Calculated properties

compound & space group & system & functional & remark & result \\
\hline
magnesium cadmium oxide Mg$_5$CdO$_6$ & P$\bar{3}$m1, No. 164 & temperature: 300 & DFT-r2SCAN & - & phonon thermal conductivity κ$_{ph}$ in the direction where it is highest, from the Boltzmann equation with r2SCAN at 300 K 16.86 W/m-K; r2SCAN-BTE orientationally averaged lattice thermal conductivity at 300 K in the isotopically pure limit 14.31 W/m-K; r2SCAN BTE 4ph share of heat-carrying phonon scattering at T = 300 K 8.6 %; phonon mean free path at 50% cumulative lattice thermal conductivity at 300 K (BTE, r2SCAN) 11.7 nm; κ$_{ph}$,a (300 K, r2SCAN BTE) 16.86 W/m-K; lattice thermal conductivity along the b axis at 300 K (BTE, r2SCAN) 16.86 W/m-K \\
Cu2GaAlSeS3 & P1 & - & DFT-r2SCAN & - & phonon thermal conductivity κ$_{ph}$ in the direction where it is highest, from the Boltzmann equation with r2SCAN at 300 K 7.66 W/m-K \\
indium gallium aluminum oxide InGa$_2$AlO$_6$ & C2/c, No. 15 & - & DFT-r2SCAN & - & phonon thermal conductivity κ$_{ph}$ in the direction where it is highest, from the Boltzmann equation with r2SCAN at 300 K 16.77 W/m-K; lattice thermal conductivity enhancement on isotopic purification at 300 K (r2SCAN) 0.54 % \\
magnesium aluminum chromium sulfide MgAlCrS$_4$ & Pnma, No. 62 & temperature: 300 & r²SCAN+rVV10 & without scattering by spins & phonon thermal conductivity κ$_{ph}$ in the direction where it is highest, from the Boltzmann equation with r2SCAN at 300 K 9.89 W/m-K; r2SCAN-BTE orientationally averaged lattice thermal conductivity at 300 K in the isotopically pure limit 8.23 W/m-K; κ$_{ph}$,a (300 K, r2SCAN BTE) 5.25 W/m-K; lattice thermal conductivity along the b axis at 300 K (BTE, r2SCAN) 9.20 W/m-K; lattice contribution to the c-axis thermal conductivity at 300 K from Boltzmann transport theory at the r2SCAN level 9.89 W/m-K \\
rhombohedral aluminum trifluoride & - & - & DFT-r2SCAN & - & phonon thermal conductivity κ$_{ph}$ in the direction where it is highest, from the Boltzmann equation with r2SCAN at 300 K 25.60 W/m-K \\
Ba$_2$La$_2$MgO$_{12}$Zr$_3$ & P1, No. 1 & - & DFT-r2SCAN & - & phonon thermal conductivity κ$_{ph}$ in the direction where it is highest, from the Boltzmann equation with r2SCAN at 300 K 2.32 W/m-K \\
GeS$_4$Si & I$\bar{4}$, No. 82 & - & DFT-r2SCAN & - & phonon thermal conductivity κ$_{ph}$ in the direction where it is highest, from the Boltzmann equation with r2SCAN at 300 K 11.35 W/m-K \\
tribarium diarsenate (Ba$_3$(AsO$_4$)$_2$) & R$\bar{3}$m, No. 166 & - & DFT-r2SCAN & - & phonon thermal conductivity κ$_{ph}$ in the direction where it is highest, from the Boltzmann equation with r2SCAN at 300 K 1.65 W/m-K \\
B$_2$Cu$_2$SeTe$_3$ & C2, No. 5 & - & DFT-r2SCAN & - & phonon thermal conductivity κ$_{ph}$ in the direction where it is highest, from the Boltzmann equation with r2SCAN at 300 K 8.91 W/m-K \\
CdInPS & R3m, No. 160 & - & DFT-r2SCAN & - & phonon thermal conductivity κ$_{ph}$ in the direction where it is highest, from the Boltzmann equation with r2SCAN at 300 K 18.90 W/m-K \\
aluminum molybdenum oxide Al$_2$MoO$_6$ & P4$_2$/mnm, No. 136 & - & DFT-r2SCAN & - & phonon thermal conductivity κ$_{ph}$ in the direction where it is highest, from the Boltzmann equation with r2SCAN at 300 K 11.97 W/m-K \\
scandium telluride ScTe$_5$ & P$\bar{1}$, No. 2 & temperature: 300, grain: 50 & DFT-r2SCAN & - & phonon thermal conductivity κ$_{ph}$ in the direction where it is highest, from the Boltzmann equation with r2SCAN at 300 K 0.75 W/m-K; r2SCAN-BTE orientationally averaged lattice thermal conductivity at 300 K in the isotopically pure limit 0.51 W/m-K; r2SCAN BTE 4ph share of heat-carrying phonon scattering at T = 300 K 11.4 %; phonon mean free path at 50% cumulative lattice thermal conductivity at 300 K (BTE, r2SCAN) 7.4 nm; κ$_{ph}$,a (300 K, r2SCAN BTE) 0.52 W/m-K; lattice thermal conductivity along the b axis at 300 K (BTE, r2SCAN) 0.42 W/m-K \\
Cl$_2$Nd$_2$O$_7$Ta$_2$ & C2/m, No. 12 & - & DFT-r2SCAN & - & phonon thermal conductivity κ$_{ph}$ in the direction where it is highest, from the Boltzmann equation with r2SCAN at 300 K 10.80 W/m-K \\
mercuric tungstate (HgWO$_4$) & P2/c, No. 13 & - & DFT-r2SCAN & - & phonon thermal conductivity κ$_{ph}$ in the direction where it is highest, from the Boltzmann equation with r2SCAN at 300 K 3.97 W/m-K \\
HoHBr2 & P63/mmc & - & r²SCAN+rVV10 & - & phonon thermal conductivity κ$_{ph}$ in the direction where it is highest, from the Boltzmann equation with r2SCAN at 300 K 14.03 W/m-K \\
ilmenite-type MgSnO3 & R-3 & - & DFT-r2SCAN & - & phonon thermal conductivity κ$_{ph}$ in the direction where it is highest, from the Boltzmann equation with r2SCAN at 300 K 14.05 W/m-K \\